Computed values

| Crystal | Space group | Functional | Formation energy [eV per atom] |
|---|---|---|---|
| PtAgBi2 | P-3m1 | PET-OMAD-S (machine-learned potential) | -0.14 |